{"formula": "baddeleyite-type HfO2", "case": "F–N complex (F_O–N_i)", "xc": "HSE06 hybrid DFT", "remark": "F_O–N_i can rearrange into a lower defect", "trap level E_t − E_v (3+/4+) [eV]": 0.76, "trap depth E_c − E_t (3+/4+) [eV]": 4.92, "trap level E_t − E_v (2+/3+) [eV]": 1.87, "trap depth E_c − E_t (2+/3+) [eV]": 3.82, "trap level E_t − E_v (0/2+) [eV]": 2.22, "trap depth E_c − E_t (0/2+) [eV]": 3.47}
{"formula": "(110)-oriented UOsB4 surface", "sg": "Cmmm", "case": "outermost layer 2 B, subsurface U", "xc": "r2SCAN meta-GGA", "workfunction [eV]": 4.11}
{"formula": "(21-31)-oriented Hg surface", "sg": "P6/mmm", "case": "outermost layer Hg, subsurface Hg and Hg", "xc": "r2SCAN meta-GGA", "scalar surface stress ½ Tr f (positive if tensile) [N/m]": 0.0}
{"formula": "zinc-blende InAs", "sg": "F-43m", "case": "As monovacancy (VAs)", "xc": "DD-RSH-CAM", "trap level E_t − E_v (0/1+) [eV]": 0.47, "trap depth E_c − E_t (0/1+) [eV]": 0.00}
{"formula": "CsOH", "sg": "Pnma", "case": "Cs monovacancy (VCs)", "xc": "HSE06 hybrid DFT", "remark": "further charges may be stable", "trap level E_t − E_v (1-/0) [eV]": 0.88, "trap depth E_c − E_t (1-/0) [eV]": 4.54}
{"formula": "(001)-oriented Sc2Te surface", "sg": "Pnma", "case": "outermost layer Te (out of ScTe), subsurface Sc (out of ScTe), Sc, Sc, Sc, Te, Sc, Te, 2 Sc, Te, Sc, Te, Sc, Sc, Sc, ScTe, ScTe and Sc", "xc": "r2SCAN meta-GGA", "scalar surface stress ½ Tr f (positive if tensile) [N/m]": 0.8}
{"formula": "SmMn2Si2", "sg": "I4/mmm", "case": "(001) surface, ending in half a plane of Sm over Si", "xc": "r2SCAN meta-GGA", "remark": "4f moments left out", "μ_loc (topmost Mn atoms) [μB]": 3.47}
{"formula": "Sr2ZnWO6", "sg": "P21/c", "case": "F on O's site, site 4e at 0.31 0.24 0.03", "xc": "r²SCAN with HSE06 band edges", "remark": "further charges may be stable; The perfect crystal gains by a distortion that a defect or a carrier set off in another calculation, so it is probably unstable at 0 K, and these numbers are for the undistorted form", "PL band width W(300 K) for hole capture by the 0 state [eV]": 0.68}